According to MS-B86bl, CoRhSi<sub>4</sub> in P4/mmm, #123 (remark: doubtful: the cell and its end members may not have kept one structure) has an energy of mixing from CoSi2 and RhSi2 in the Fm-3m structure of -4.717 meV/atom.